DFT results

the gas-phase protolysis GeCl4 + HN(CH3)2 → GeCl3N(CH3)2 + HCl
functional: transition-state theory with Eckart tunneling on PBE0-D3(BJ)//ωB97X-D3(BJ)
remark: the same calculation in ωB97M-V missed its lab check on rates
log10(k∞/cm³ molecule⁻¹ s⁻¹) at 100 °C: -17.7
log10(k∞/cm³ molecule⁻¹ s⁻¹) at 200 °C: -17.1
log10(k∞/cm³ molecule⁻¹ s⁻¹) at 300 °C: -16.7
log10(k∞/cm³ molecule⁻¹ s⁻¹) at 400 °C: -16.3